r²SCAN molecular dynamics gives the recoil ejection of SiF from the surface of β-Si3N4(0001) with 6.0 NH2 and 6.0 NH per nm², then modified (NH2 replaced by F: 0.7 per nm²) (21.81 eV of recoil energy imparted along the outward normal to the entire SiF moiety, attached via 3 Si–N bonds with its Si lying 2.32 Å beneath the topmost atom, 1.50 nm² simulation cell, 0 K, single run) a gain in potential energy (at 62.81 fs) of 16.65 eV, a gain in potential energy (at 82.31 fs) of 16.09 eV, a gain in potential energy (at 110.78 fs) of 16.51 eV and a gain in potential energy (at 145.65 fs) of 16.47 eV.
r²SCAN molecular dynamics predicts that the recoil ejection of F from the surface of amorphous HfO2 with fluorine, reconstructed (outward normal impulse on an outermost fluorine atom bound to 1 surface hafnium atom, recoil energy 7.929 eV, one trajectory in a 1.19 nm² simulation cell at 0 K) (remark: the fragment may still share charge with the slab where its flight was stopped; a learned potential made the glass) has a gain in potential energy (at 6.23 fs) of 1.63 eV, a gain in potential energy (at 13.47 fs) of 3.40 eV, a gain in potential energy (at 20.51 fs) of 4.43 eV, a gain in potential energy (at 30.24 fs) of 5.31 eV, a gain in potential energy (at 41.34 fs) of 5.81 eV and a gain in potential energy (at 51.42 fs) of 6.05 eV.
r²SCAN molecular dynamics gives the recoil ejection of SiH from the surface of Si(100)-(2×1), with one H on each dimer atom (kick 50° from the outward normal at a random open azimuth to the group SiH as a whole, which has 3 Si-Si bonds to the surface and whose Si lies 1.39 Å below the highest atom, 1.18 nm² cell at 0 K, one trajectory after a recoil of 10.14 eV) a gain in potential energy (at 155.13 fs) of 7.66 eV and a gain in potential energy (at 259.48 fs) of 7.84 eV.